CaY2Te3 [P-3m1, #164], (11-20) surface, 10.9 Å film; DFT (r2SCAN); surface energy: 0.75 J/m²